Al4Te2SeS, arsenic dopant on a sulfur site in a sheet, 1 of 4 replaced by DFT (PBEsol) (remark: doubtful) → electron affinity χ 5.0 eV
α-germanium(II) telluride(11-20) (No. 160), 12.7 Å thin film by DFT (PBEsol) → electron affinity χ 4.0 eV [experiment: GeTe (R3m): electron affinity 4.2 eV (2e+20 carriers per cm³, from Al-Al2O3-GeTe junction, tunnelling)]
ordered HgSe0.5Te0.5(11-20) (No. 160), 4.5 Å thin film by PBE+D3 → electron affinity χ 3.4 eV
Li4NCl (R-3m), (11-20) surface, 5.4 Å film by DFT-LDA → electron affinity χ 1.9 eV
ordered In0.8Ga0.2As(100) (No. 44), 6.5 Å thin film by DFT (PBE) → electron affinity χ 4.4 eV
SnPtSe4 (No. 13), ultrathin sheet, 1L by rev-vdW-DF2 → electron affinity χ 4.7 eV
marcasite ferrous disulfide(010), 13.5 Å thin film by DFT (PBE) (remark: doubtful) → electron affinity χ 4.7 eV
InGaNAs (R3m), (11-20) surface, 3.7 Å film by DFT-LDA → electron affinity χ 3.9 eV
AgBiAsI(11-20) (No. 156), 4.3 Å thin film by DFT (PBE) → electron affinity χ 3.7 eV
ordered Ge0.25Si0.75(11-20) (No. 160), hydrogen-terminated film, 11.6 Å thick by DFT (PBE) → electron affinity χ 3.5 eV
HfSn2SSe5 (No. 8), ultrathin sheet, 2L by PBE+D3(BJ) (remark: doubtful) → electron affinity χ 5.6 eV
ordered ZnS0.6Se0.4(11-20) (No. 160), 3.9 Å thin film by DFT (PBE) → electron affinity χ 2.9 eV